DFT results

In₄NP₂As in Cm, No. 8 / r2SCAN / ΔEf: -0.21 eV/atom
hafnium digermanide in Fddd, No. 70 / PET-OMat-S (machine-learned potential) / ΔEf: -0.45 eV/atom
WZrSe₂Te₂ in P2/m, No. 10 / rVV10 / ΔEf: -0.50 eV/atom
In₂Ir in I4/mcm, No. 140 / LDA (remark: doubtful: it includes the strain energy of another functional's geometry) / ΔEf: -0.18 eV/atom
GaB₂P₃ in P3m1, No. 156 / PBEsol / ΔEf: -0.20 eV/atom
NiRbCsO₂ in Cmcm, No. 63 / PBEsol / ΔEf: -1.12 eV/atom
nickel monosulfide in Fm3̄m, No. 225 / PBEsol / ΔEf: -0.32 eV/atom [measured: NiS (α): formation enthalpy -82 kJ/mol]
Pb2GeSi2 in R-3m / PET-OMAD-S (machine-learned potential) / ΔEf: 0.26 eV/atom
Ag₂MgGeS₄ in P4̄2m, No. 111 / r2SCAN+D3(BJ) / ΔEf: -0.66 eV/atom
SnNi₄Ag in F4̄3m, No. 216 / HSE06 / ΔEf: 0.15 eV/atom
BiLiRbCs in P2₁/m, No. 11 / SevenNet-l3i5+D3(BJ) (machine-learned potential) (remark: doubtful: it relaxed to a cell whose proportions differ from the given one's by over 8%) / ΔEf: -0.38 eV/atom
Zn₄Sr₂Ba₂Si₃Ge in I4mm, No. 107 / PET-OMAD-S (machine-learned potential) / ΔEf: -0.40 eV/atom
kesterite ZnAg₂SiS₄ / r2SCAN+SOC (remark: doubtful: it includes the strain energy of another functional's geometry) / ΔEf: -0.63 eV/atom
Ag₃La₂Si in Pmm2, No. 25 / N12 / ΔEf: -0.38 eV/atom
Al₅InP₃Sb₃ in P3m1, No. 156 / r2SCAN / ΔEf: -0.36 eV/atom
TaHfSi₂CGe₃ in Cm, No. 8 / r2SCAN / ΔEf: 0.10 eV/atom
Al₄Ga₃InLa₂Ba₂ in I4mm, No. 107 / PET-OMat-S (machine-learned potential) / ΔEf: -0.40 eV/atom
Cu₃Ta in P6₃/mmc, No. 194 / PBEsol / ΔEf: 0.16 eV/atom
AuHfSc₂ in P4/mmm, No. 123 / LDA / ΔEf: -0.42 eV/atom
LaAu2AgGa2 in P-3m1 / AM05 / ΔEf: -0.54 eV/atom
Lu2N in P-3m1 / HSE06 / ΔEf: -1.11 eV/atom
Cu₂TiSi in F4̄3m, No. 216 / WC / ΔEf: -0.22 eV/atom
GaInSc₃N₅ in R3m, No. 160 / MS1 / ΔEf: -1.11 eV/atom
RbKBaSnI6 in R3 / PBEsol / ΔEf: -1.44 eV/atom